Co3 Fe1 (space group C2/c), (001) facet, 4.0 Å film by PBEsol → mean nearest-neighbor separation 2.376 angstrom, separation of the film's two opposite outermost atomic planes 2.075 angstrom, closest atom–atom distance 2.359 angstrom
N4 Si3, (0001)-cut slab, about 7 Å thick, with Sb for the outermost N by PBEsol → mean nearest-neighbor separation 1.794 angstrom, out-of-plane distance between the outermost atoms 8.579 angstrom, first-neighbor distance from a substitutional site to the film's host atoms 2.903 angstrom